Simulation summary

## Co segregated to a substitutional site at the Σ5 (310)[001] STGB in fcc Cu, uniaxial tensile strain along the GB normal at 0 K with fixed transverse dimensions, one cobalt atom per 0.20 nm² of GB, bicrystal of 40 sites, 3.6 Å wide at its narrowest, 12 Å between GBs
PBEsol results
remark: not checked against measurements
relative change in ideal tensile strength, (σ_max − σ_max(clean GB))/σ_max(clean GB): 10.9 %